DFT results

At the r2SCAN level, Zr hopping between interstitial positions in AlN (path: the lowest for long-range travel within one plane, charge +2) (remark: not checked against measurements) shows a lowest eigenvalue of the saddle-point elastic dipole tensor relative to the orientation-averaged ground state (positive for lattice expansion) of -8.1 eV, an intermediate principal component of the activation elastic dipole, saddle point minus orientation-averaged ground state (positive if it expands the crystal) of -4.2 eV and a max. principal value of the migration dipole tensor, transition state minus orientational average of the ground state (> 0 for expansion) of 2.1 eV. At the HSE06 level, W hopping between interstitial positions in GaN (path: the lowest for long-range travel within one plane, charge +3) (remark: the supercell may bias an open shell's anisotropy; not checked against measurements) shows a lowest eigenvalue of the saddle-point elastic dipole tensor relative to the orientation-averaged ground state (positive for lattice expansion) of -6.0 eV, an intermediate principal component of the activation elastic dipole, saddle point minus orientation-averaged ground state (positive if it expands the crystal) of 2.4 eV and a max. principal value of the migration dipole tensor, transition state minus orientational average of the ground state (> 0 for expansion) of 9.6 eV. According to PBEsol, vacancy-assisted diffusion of substitutional Zn on Al sites in α-Al2O3 (R-3c, No. 167) (path: the lowest for long-range travel along one line, charge -4) (remark: the pair may not be bound; a rival form or path lies close; not checked against measurements) has a lowest eigenvalue of the saddle-point elastic dipole tensor relative to the orientation-averaged ground state (positive for lattice expansion) of -0.8 eV, an intermediate principal component of the activation elastic dipole, saddle point minus orientation-averaged ground state (positive if it expands the crystal) of 3.3 eV and a max. principal value of the migration dipole tensor, transition state minus orientational average of the ground state (> 0 for expansion) of 16.3 eV. According to HSE06, Fe migration by the interstitial mechanism in monoclinic HfO2 (P21/c) (path: the lowest for long-range travel within one plane, charge 0) (remark: the supercell may bias an open shell's anisotropy; not checked against measurements) has a lowest eigenvalue of the saddle-point elastic dipole tensor relative to the orientation-averaged ground state (positive for lattice expansion) of -2.0 eV, an intermediate principal component of the activation elastic dipole, saddle point minus orientation-averaged ground state (positive if it expands the crystal) of 17.1 eV and a max. principal value of the migration dipole tensor, transition state minus orientational average of the ground state (> 0 for expansion) of 19.8 eV.